Simulation summary

* short-circuited W(110)/Pca2_1-ZrO$_{2}$(001)/W(110) heterostructure, 8-cation-plane slab, bcc W in-plane strained to the film, sharp interfaces, single domain, polarization measured from the cubic fluorite phase, top interface carrying 1/2 fewer O and 1/2 extra F per outermost cation, P toward the top interface: r2SCAN+rVV10 (remark: not checked against measurements; includes any change in the interface's reconstruction) energy change from the stoichiometric interface (relative to O2 and F2 at 0 K, uncorrected) 0.18 eV per O replaced
* C-for-Si substitution in the near-interface region of the Al$_{2}$O$_{3}$/4H-SiC(0001) stack, 1.0 Å into the 4H-SiC from interface 1, the Si face, (0001), of 4H-SiC against Al2O3, at a site bonded to 3 C + 1 O, Fermi level at the VBM of 4H-SiC, against graphite and Si: HSE (remark: one site in one model; not checked against measurements) defect formation energy in charge state +1 4.39 eV
* uncovered (111) face of palladium, C atom (bonded to 3 H and O) of intact adsorbed MeOH, areal coverage of 0.95 per square nanometer: PBEsol ΔSCF on r2SCAN+rVV10 geometries C 1s BE (vs. E$_{F}$, one-point calibration to experiment) 285.70 eV
* aqueous oxidation of the Si-Si bond of SiH(OSiH3)2-SiH3 (a cluster model of silicon's native oxide) by H2SO5, 1 mol dm⁻³ preassociated etchant, 3 further water molecules treated explicitly, oxidation in one elementary step: PBE0-D3(BJ)/SMD//B3LYP-D4 (remark: this method missed its lab check) Gibbs energy of activation at 25 °C taken as the largest increase from the reactants or any preceding minimum 94.4 kJ/mol, log10 of the per-bond transition state theory rate in s⁻¹ at 25 °C with 1 M preformed etchant complex -3.7
* homogeneous gas reaction Nb(CH$_{3}$O)$_{5}$ + CH$_{3}$ → Nb(CH$_{3}$O)$_{4}$(HCHO) + CH$_{4}$ (abstraction route): PW6B95-D3(BJ)//ωB97X-D3(BJ) (remark: the same calculation in ωB97M-V missed its lab check on transition metals' reaction enthalpies) 298 K reaction enthalpy -60.9 kJ/mol
* YAG (Y$_{3}$Al$_{5}$O$_{12}$), Ag interstitial defect: r²SCAN (remark: the guest may have taken a host atom's site) d$_{NN}$(Ag–O) at q = -1 2.36 Å
* surface Al(C$_{2}$H$_{5}$)$_{3}$ splitting into Al(C$_{2}$H$_{5}$)$_{2}$ and C$_{2}$H$_{5}$, all adsorbed, on Al/Sc-terminated Al$_{3}$Sc(111) precovered with 2.5 C5H5 (Cp) per nm², 2.03 nm² surface supercell: harmonic transition-state theory on r2SCAN+rVV10//rev-vdW-DF2 (remark: the same calculation in rev-vdW-DF2 missed its lab check on clean surfaces' barriers; the surface itself rearranges; may be too fast, as any rise to the separated fragments isn't counted) decadic logarithm of the forward rate coefficient in s⁻¹ at 200 °C 8.8, decadic logarithm of the forward rate coefficient in s⁻¹ at 300 °C 9.4, decadic logarithm of the forward rate coefficient in s⁻¹ at 400 °C 9.9
* the reaction MoO2Br2* → MoO2Br* + Br* on Si-terminated tetragonal MoSi2(112) precovered with 19.4 Mo per nm², 1.24 nm² cell: optB88-vdW//rev-vdW-DF2 (remark: the same calculation in rev-vdW-DF2 missed its lab check on clean surfaces' barriers; the surface itself rearranges; an adsorbed state may be short-lived; it may split as it lands; the layer rearranges into a lower form than its reference; only an estimate, as no saddle converged) activation energy from the adsorbed reactant 0.13 eV
* Pb$_{2}$ZrTiO$_{6}$ in R3m, Pt incorporated on the Ti sublattice, best-case growth conditions for incorporation, μ_Pt = -0.12 eV and μ_Ti = -8.05 eV with the elemental standard states as zero: r2SCAN with HSE06 band edges + a polaron self-interaction correction (remark: not checked against measurements) formation energy at the VBM for charge state +1 -0.22 eV
* reaction SiHCl3* → SiCl3* + H* on Si-terminated MnP-type RhSi(011) (axes b < a < c) precovered with 3.8 CH2CHCH2 per nm², 1.58 nm² surface supercell: r2SCAN+rVV10//rev-vdW-DF2 (remark: the same calculation in rev-vdW-DF2 missed its lab check on clean surfaces' barriers; the layer has a lower arrangement that the search missed; the layer rearranges into a higher form than its reference, and a lower one may exist; further bonds break past the saddle) activation energy from the adsorbed reactant 0.53 eV
* Si(100)-2×1 surface saturated with H–Si–Si–OH dimers, all oriented the same way within a row, C atom (bonded to 2 H, N and C; one of 4 alike) of intact adsorbed Hf(NEtMe)4, areal coverage of 0.42 per square nanometer: r2SCAN ΔSCF on r2SCAN+rVV10 geometries (remark: not checked against measurements; the surface is metastable, as it has a lower form; at best metastable, as a reacted form is lower) shift in C 1s core binding energy relative to carbon attached to 2 H, N and another C in Hf(NMeEt)4 gas -0.74 eV, initial-state C 1s CLS referenced to C bonded to 2 H, N and C in Hf(NEtMe)4 vapor 0.24 eV, C 1s final-state shift ΔE$_{fs}$, referenced to C bonded to 2 H, N and C in the free Hf(NEtMe)4 molecule -0.98 eV
* 3C-SiC (F-43m) with Zn on 6.25% of the C sites (3.0×10²¹ cm⁻³), periodic array of neutral dopants, at the undoped r2SCAN lattice, no spin-orbit coupling: TASK on r2SCAN geometries (remark: not checked against measurements; the conduction band edge is ill-defined) minority-spin energy shift of the lowest split CBM component (doped minus undoped) -0.193 eV, spectral weight (SW) of the lowest-energy minority-spin level arising from CBM splitting 28 %, shift due to doping of the second-lowest minority-spin level arising from the splitting of the conduction band minimum (CBM) 0.391 eV, spectral weight of the second-lowest-energy component of the split conduction band minimum in the minority-spin channel 63 %
* amorphous In-Zn oxide (In:Zn = 1:2), O atom (neighbours Zn at 2.02 Å (which has 5 O), Zn at 2.06 Å (4 O), In at 2.38 Å (6 O), In at 2.41 Å (6 O), In at 2.42 Å (6 O)), defect-free, quenched sample 4, 1 eV broadening, energy scale calibrated to ZnO's measured peak: r2SCAN with a full core hole (remark: not checked against measurements; a learned potential made the glass) O K-edge absorption intensity at the top of peak 1 of 2 (as a cross section) 1.21 Mb, cross section at the 2nd of 2 maxima in the O K-edge NEXAFS 0.76 Mb
* amorphous 2:1:3 indium-gallium-zinc oxide, Zn atom (bonded to 5 O; 2.44 Å from the defect) at interstitial H (charge -1; as a hydroxyl; nearest metals Zn at 2.4 Å, Ga at 2.4 Å, Zn at 2.4 Å, Zn at 2.7 Å and Ga at 3.1 Å): r²SCAN (remark: such values missed their lab check; a learned potential made the glass; it may ionize in a larger cell; metals trap two of the electrons, and in HSE06 such forms are almost never as stable as charge +1) C_Q(⁶⁷Zn) -9.7 MHz, EFG tensor asymmetry 0.87
* β-Si$_{3}$N$_{4}$(0001) functionalized with 6.0 OH and 6.0 NH per square nanometer, reaction O-H* + WF6 → O-WF5* + HF (first ligand exchange), 1.50 nm² surface cell: transition-state theory on rev-vdW-DF2//r2SCAN+rVV10 (remark: r2SCAN+rVV10 missed its lab check on barriers; a lower path may exist) log_10 r for barrier crossing from the gas phase (r in s⁻¹ per unoccupied site, p = 1 Torr, T = 100 °C) -8.2, log_10 r for barrier crossing from the gas phase (r in s⁻¹ per unoccupied site, p = 1 Torr, T = 200 °C) -6.3, log_10 r for barrier crossing from the gas phase (r in s⁻¹ per unoccupied site, p = 1 Torr, T = 300 °C) -5.1, log_10 r for barrier crossing from the gas phase (r in s⁻¹ per unoccupied site, p = 1 Torr, T = 400 °C) -4.2
* bare monoclinic HfO$_{2}$(001) substrate, ordered monolayer of the phosphonic acid C6H6F9O3P (R-PO(OH)2 → RPO3H* + H*, R = 1H,1H,2H,2H-perfluorohexyl, H* on a surface anion), molecular coverage 1.9 nm⁻², 1 per periodic cell: optB88-vdW on rev-vdW-DF2 geometries (remark: not checked against measurements; the surface may rebuild to a lower form; protons moved, so the layer isn't quite the equation's product; includes a rearrangement of the surface) monolayer formation energy per molecule from the uncoated substrate and the vapor (negative values favorable) -5.08 eV
* aqueous-phase silicon–oxygen bond scission by H$_{2}$PO$_{4}$⁻ in silicon oxynitride modeled as the Si(NH$_{2}$)$_{3}$-OSiH$_{3}$ cluster, 3 additional explicit water molecules, 1 M etchant, associative mechanism: ωB97M-V/SMD//B3LYP-D4 (remark: this method missed its lab check; probably overstates the barrier, as another protonated group would leave first) gas-phase electronic energy term in the Gibbs free energy barrier ΔG‡ at 25 °C 90.8 kJ/mol, continuum solvation component of the Gibbs free energy barrier at 25 °C 24.5 kJ/mol, ZPE correction to the activation free energy at 25 °C -13.9 kJ/mol, thermal enthalpy component of the free energy barrier at 25 °C 1.1 kJ/mol, contribution of the entropy of activation to ΔG‡ at 25 °C (−TΔS‡) -4.2 kJ/mol
* α-Al2O3 in R-3c, Ga on Al's site next to Mg on Al's site, charge +2, spin 3/2, about C1 symmetry, nucleus: Al with 6 O at 1.83 to 2.00 Å, 2.0 Å from the atom with the most spin: PBEsol on HSE06 geometries (remark: the isotropic part lacks core polarization) ²⁷Al isotropic hyperfine coupling constant -11.5 MHz, axial part b of the aluminum-27 hyperfine interaction (A∥ = A$_{iso}$ + 2b) 0.02 MHz
* Cu in Fm-3m, solute Co on the (111) surface, unreconstructed, with the A step (close-packed, with a square microfacet), on the vicinal (557) surface with terraces 12.4 Å wide, one Co per 7.6 Å of step, with Co as an adatom on the terrace, in an fcc hollow: GGA-PBEsol magnetic moment on the Co atom 1.9 μ_B
* bare Mo(110), C atom (bonded to 3 H and O; one of 3 alike) of intact adsorbed SiPh(OMe)3, coverage 0.65 per nm²: PBEsol ΔSCF on r2SCAN+rVV10 geometries (remark: its lab check passed, but had no case like this) C 1s BE (vs. E$_{F}$, one-point calibration to experiment) 286.55 eV
* monoclinic ZrO2 in P21/c, Al on Zr's site next to Si on Zr's site, charge 0, spin 1/2, about C1 symmetry, nucleus: O with 1 Si at 1.66 Å and 2 Zr at 2.21 to 2.78 Å, 2.12 Å from the atom with the most spin: HSE (remark: a lower, rearranged state exists) p-projected spin magnetization within the atom's PAW sphere 0.323 electrons
* amorphous In-Ga-Zn oxide (In:Ga:Zn = 1:4:1), In atom (neighbours O at 2.12, 2.13, 2.18, 2.19, 2.25 and 2.43 Å; nearest metal Ga at 3.33 Å; 4.85 Å from the defect) at an O vacancy holding one H (charge 0; as H on metal; the missing O was bonded to 3 Ga and 1 Zn; nearest metals Ga at 1.7 Å, Ga at 1.9 Å, Ga at 2.5 Å, Zn at 2.7 Å and Ga at 3.6 Å): r²SCAN (remark: not checked against measurements; a learned potential made the glass; it may ionize in a larger cell; this method's Ga and In couplings were 30 to 70% too small in two measured radicals; the isotropic part lacks core polarization; this form is never the stable one in HSE06) isotropic ¹¹⁵In HFCC 257 MHz, ¹¹⁵In hyperfine coupling tensor principal component (smallest in magnitude) 253 MHz, ¹¹⁵In hyperfine coupling tensor principal component (intermediate in magnitude) 253 MHz, principal ¹¹⁵In hyperfine coupling constant of greatest magnitude 265 MHz
* amorphous 3:2:1 indium-gallium-zinc oxide, O atom (neighbours Ga at 1.90 Å (which has 5 O), Zn at 1.93 Å (4 O), Zn at 1.97 Å (5 O), In at 2.64 Å (5 O); 2.66 Å from the defect) at an O vacancy (charge +2; the missing O was bonded to 2 In, 1 Ga and 1 Zn; nearest metals In at 2.4 Å, In at 2.5 Å, Ga at 2.6 Å, Zn at 2.9 Å and Zn at 3.0 Å), 1 eV broadening applied, energy calibrant: measured ZnO peak: LAK with a full core hole on r2SCAN geometries (remark: such values missed their lab check; a learned potential made the glass) photon energy at which the O K-edge absorption cross section first reaches 0.25 Mb 531.88 eV, centroid energy of the O K-edge absorption spectrum between 528 and 548 eV 538.62 eV, E$_{peak}$ (O K-edge XAS, peak 1 of 3) 534.7 eV, position of the 2nd of 3 oxygen K-edge absorption peaks 538.1 eV, energy position of peak 3 of 3 in the O K-edge absorption spectrum 540.5 eV
* amorphous SiO$_{2}$ with a surface OH density of 4.1 nm⁻², band of the Si-O stretch of OH bonded to Hf and Si (one mode per cell) at the reacting site after the step O-H* + O-Hf(OH)3* → (O)2Hf(OH)2* + H2O (earlier: HfCl4 binds at O-H and loses Cl as HCl, then H2O replaces the grafted group's Cl with OH, releasing HCl (three times)), 1.5 nm² supercell: rev-vdW-DF2 (remark: such values missed their lab check in r2SCAN+rVV10; one small patch, and a learned potential made the glass; the product may have lower forms) harmonic frequency 839 cm⁻¹
* clean Ta(110) single-crystal surface, ordered monolayer of the alkyne C20H38 (R-C≡CH → RCC* + ½ H2, R = octadecyl), molecular coverage 5.21 nm⁻², 2 per periodic cell: rev-vdW-DF2 (remark: not checked against measurements) monolayer formation energy per molecule from the uncoated substrate and the vapor (negative values favorable) -5.30 eV, ΔE$_{rxn}$ per unit area (vs uncoated surface + gas, negative if exothermic) -27.6 eV/nm², work function of the surface without the monolayer 5.01 eV
* hydroxyl-terminated bixbyite In$_{2}$O$_{3}$(111) with 3.4 bridging OH groups per square nanometer, C atom (in C2H6InO; bonded to 3 H and O) of the adsorbed product of the step O-InMe2* + H2O2 → O-InMe(OMe)* + H2O (earlier: InMe3 binds at O-H and loses Me as CH4), areal coverage of 0.56 per square nanometer: HSE06 ΔSCF on r2SCAN+rVV10 geometries (remark: its lab check passed, but had no case like this; the product may have lower forms) C 1s binding energy (referenced to the vacuum level of the adsorbate-free surface, calibrated to one measured line) 290.51 eV
* acetylacetone (enol) adsorbed on hydroxylated MgO(111), with 13.1 bridging OH per nm², coverage 1.09 per nm², intact: r2SCAN+rVV10 (remark: at best metastable, as a reacted form is lower in r2SCAN+rVV10) net Bader charge of the adsorbate -0.02 e, ΔE$_{vac}$ on adsorption 0.15 eV
* cubic Y2O3 in Ia-3, Ca on Y's site, in its lowest form at each charge: HSE (remark: not checked against measurements) min eig(P$_{ij}$), elastic dipole tensor, q = -1, E$_{F}$ − E$_{VBM}$ = 0 (positive for expansion) 2.7 eV, middle principal elastic dipole moment at charge -1, Fermi level at VBM (sign convention: positive expands the crystal) 2.7 eV, P$_{max}$(q = -1, E$_{F}$ = E$_{VBM}$), largest eigenvalue of the elastic dipole tensor (positive = expansion) 3.6 eV
* reaction Zr(CH3C(CH2)CH3)CpCl2* → ZrCpCl2* + CH3C(CH2)CH3* on Al-terminated D023-ZrAl3(110): RPBE//rev-vdW-DF2 (remark: a bond is so stretched that an adsorbate may be little more than its pieces) activation energy from the adsorbed reactant 0.14 eV
* β-Ga2O3 in C2/m, Bi on Ga's site, octahedral Ga site, neutral, 1e20 defects/cm³, averaged over directions: PBEsol (partly with r2SCAN force constants) + T-matrix and Boltzmann transport (remark: the same calculation in r2SCAN missed its lab check) 300 K lattice thermal conductivity with phonon MFPs boundary-limited to 20 nm 4.78 W/(m·K), 300 K lattice thermal conductivity with phonon MFPs boundary-limited to 100 nm 6.75 W/(m·K), 300 K lattice thermal conductivity with phonon MFPs boundary-limited to 1000 nm 9.08 W/(m·K)
* initially bare diamond(100), with symmetric dimers (2×1), after adsorbing 11.9 Cl per nm², 1.01 nm² cell: r2SCAN+rVV10 (remark: r2SCAN+rVV10's magnetism here may be an artefact; this method missed its lab check on level shifts) valence band edge of the top half of the slab, referenced to the vacuum level -5.87 eV, local LUMO energy in the slab's upper half (vacuum level as zero) -3.33 eV
* an O vacancy near the interface of GeO2 on Ge(110), 0.3 Å into the amorphous GeO2 from interface 1, at a site bonded to 2 Ge: HSE (remark: one site in one model; one charge is only metastable; a charge may be bound only by the small cell; this method missed its lab check) Fermi energy relative to the Ge VBM at which charge states 0 and -2 are equally stable 1.05 eV, (0/-2) charge transition level below the CBM of Ge -0.39 eV, (0/-2) charge transition level above the a-GeO$_{2}$ VBM 4.26 eV, depth of the (0/-2) defect level below the conduction band edge of amorphous GeO$_{2}$ 0.93 eV